Q: What does RPBE//r2SCAN+rVV10 give for the reaction O-SiH3* + AcOH → O-SiH2(OAc)* + H2 (co-reactant's ligand exchange; following O-H* + SiH3(NiPr2) → O-SiH3* + HNiPr2; the grafted Si is bonded to one O of the surface) on low-cristobalite SiO₂(101) carrying 4.9 single (Q³) SiOH groups per 100 Å² (1.63 nm² surface cell) (remark: not checked against measurements)?
A: The adsorption energy before reaction (negative if bound) is -0.26 eV, the reaction energy (from the separated reactants to the separated products) is -0.56 eV, the reaction energy (from the separated reactants to the separated products, at the best site found) is -0.76 eV, the reaction energy (from the separated reactants to the adsorbed products, before desorption) is -0.58 eV and the desorption energy of the gaseous product is 0.01 eV.